First-principles data

AlCo3 (P-3m1) (-3% uniaxial strain along [11-20]) was studied in rev-vdW-DF2, where its calculated electronic band gap equals 0.0 eV. Within revPBE, double perovskite MoZnBa2O6 is found to have a calculated electronic band gap of 2.3 eV. Within LDA, Ge2SeTe (Cm) (+1% biaxial strain in the (010) plane) is found to have a calculated electronic band gap of 0.4 eV. wurtzite gallium arsenide was studied in HSE06, where its calculated electronic band gap equals 1.0 eV. Measurements on GaAs (F-43m) find a band gap of 1.4 eV (300 K). Pb3S2Se (P-3m1) (+1.6% biaxial strain in the (0001) plane, other dimensions held) was studied in HSE06, where its calculated electronic band gap equals 0.5 eV. AlGa2Sc3N6 (P3m1) (+1.5% biaxial strain in the (0001) plane) was studied in HSE06, where its calculated electronic band gap equals 3.6 eV. Within vdW-DF-C09, palladium monogermanide (PdGe) (P63/mmc) (remark: doubtful: it relaxed to a cell whose proportions differ from the given one's by over 8%) is found to have a calculated electronic band gap of 0.0 eV. Within PBEsol, Li4NbCo3O8 (R-3m) is found to have a calculated electronic band gap of 0.0 eV.